Simulation summary

Task: estimate the binary-encounter-Bethe (BEB) theory on Hartree-Fock orbitals with an ωB97M-V threshold result for gaseous IrI(CO) (name: carbonyliodoiridium) (remark: not checked against measurements; Hartree-Fock's electronic state may differ from DFT's; a ground state's spin is unsure).
Answer: total electron-impact ionization cross section at 10 eV 0.588 Å², total electron-impact ionization cross section at 12 eV 1.71 Å², total electron-impact ionization cross section at 15 eV 3.80 Å², total electron-impact ionization cross section at 20 eV 6.70 Å², total electron-impact ionization cross section at 30 eV 10.5 Å² and total electron-impact ionization cross section at 50 eV 13.1 Å²

Task: estimate the B2GP-PLYP-D3(BJ)//ωB97X-D3(BJ) result for the gas-phase dissociative ionization e⁻ + MoCpH(CO)2 → MoCp(CO)2⁺ + H + 2 e⁻ (remark: not checked against measurements; a ground state's spin is unsure).
Answer: 0 K thermochemical limit for the reaction 9.70 eV

Q: What does r2SCAN+rVV10 give for a rearranged form of amorphous Si3N4 with F and NH, after replacing 2.6 N per nm² by 3 F each (surface unit cell of 1.16 nm²) (remark: a rebuilt layer, which a real surface needn't reach; one patch of a glass that a learned potential made)?
A: The vacuum level offset between the modified and unmodified surfaces (modified minus unmodified), referenced to the bulk-like region of the slab is 0.42 eV.

Q: What does DFT-HSE06 give for C_{i} in Si (lowest-energy configuration for each charge state)?
A: The defect level E(0/-1) − E_v, hydrostatic strain with ΔV/V₀ = -1.5% is 0.980 eV, the defect level E(0/-1) − E_v, hydrostatic strain with ΔV/V₀ = +1.5% is 1.014 eV, the charge transition level ε(0/-1) relative to the VBM at -2% biaxial strain in the (001) plane, most favorable defect orientation is 0.830 eV, the (0/-1) charge transition level above the VBM at -1% strain under uniaxial stress along [110], most favorable defect orientation is 0.908 eV and the (0/-1) charge transition level above the VBM at +1% strain under uniaxial stress along [110], most favorable defect orientation is 0.962 eV.

Q: What does ωB97M-V give for the gas-phase reaction Mo(NtBu)2(OtBu)2 → Mo(NtBu)2(OH)(OtBu) + Me2C=CH2 (remark: not checked against measurements)?
A: The one-step enthalpic barrier at 298 K is 228.5 kJ mol⁻¹, the ΔG^‡ for one step at 298 K, 1 bar is 223 kJ mol⁻¹, the ΔG^‡ for one step at 500 K, 1 bar is 219 kJ mol⁻¹, the ΔG^‡ for one step at 700 K, 1 bar is 216 kJ mol⁻¹ and the one-step activation entropy at 298 K and 1 bar is 19 J/(mol K).

Task: estimate the RPBE on rescaled rev-vdW-DF2 geometries result for Ru_Si in NiSi2(111) (Si termination, depth 3.0 Å) (ruthenium relaxes away from the ideal site) (remark: the same calculation in rev-vdW-DF2 missed its lab check on pure metals).
Answer: substitutional formation energy E_form (Ru supplied by solid ruthenium, Si removed to solid silicon) 0.20 eV and solute segregation energy (zero at the corresponding site 4.6 Å deep, negative where this site is more stable) 0.15 eV

Q: What does r2SCAN on r2SCAN+rVV10 geometries give for a surface Rh atom (bonded to 9 Rh, and to C of the adsorbate; 0.1 Å above the adsorbate-free surface's top heavy atom) beside intact adsorbed hexafluoroacetylacetone (enol) on bare Rh(111) (coverage 1.01 per nm²)?
A: The ground-state q_Bader(Rh) is 0.04 e and the atoms-in-molecules (AIM) charge on Rh with the core vacancy present and its charge counted is -0.08 e.

Task: estimate the r2SCAN+rVV10 result for an O atom (in C4O4W; bonded to C; O-C 1.18 Å) of reacted W(CO)6 (split into C4O4W (on Ir) and 2 × CO (on Ir)) on pristine Ir(111) (adsorption density 0.98 nm⁻²) (remark: other products may be lower).
Answer: z coordinate relative to the highest non-hydrogen atom of the slab without adsorbate 2.9 Å